DFT results

Tl2Ga2SeTe3 in Pma2 was studied in HSE06 (remark: doubtful: it includes the strain energy of another functional's geometry), where its energy relative to the Fmm2 ordering equals 1.249 meV/atom. Cs2AgAuI3Cl3 in Amm2 (Amm2 site ordering, fraction of unlike pairs = 33%) was studied in r2SCAN0 (remark: doubtful: it includes the strain energy of another functional's geometry), where its energy relative to the Fmm2 ordering equals 40.00 meV/atom. InGaAl2As2Sb2 in C2 was studied in PBE, where its energy relative to the Fmm2 ordering equals -0.489 meV/atom. Ga4TeSeS2 in Ama2 was studied in PBEsol, where its energy relative to the Fmm2 ordering equals -5.876 meV/atom. Within LAK, CsRbPt3S4 in Cmmm (remark: doubtful: it includes the strain energy of another functional's geometry) is found to have an energy relative to the Fmm2 ordering of -0.104 meV/atom. Within LDA, Ga2Al2PN3 in Amm2 (ordered variant in Amm2) (remark: doubtful: it includes the strain energy of another functional's geometry) is found to have an energy relative to the Fmm2 ordering of 71.10 meV/atom. Na3PS2Se2 in Cc (ordered variant in P1) was studied in LAK (remark: doubtful: it includes the strain energy of another functional's geometry), where its energy relative to the Fmm2 ordering equals 3.648 meV/atom. Within TPSS, Ga2Al2SbPAs2 in C2 (remark: doubtful: it includes the strain energy of another functional's geometry) is found to have an energy relative to the Fmm2 ordering of 8.741 meV/atom.